DFT results

Within WC, ScTe4 in P4/mcc (remark: doubtful) is found to have a mean density of states in a window of roughly ±0.2 eV centred on E_F of 0.350 states/eV per atom.

monoclinic Si2H2Cl4 in P2_1/c, no. 14 ([001] axis strained uniaxially by +0.5%) was studied in LAK (remark: doubtful), where its electron band mass equals 1.85 m₀.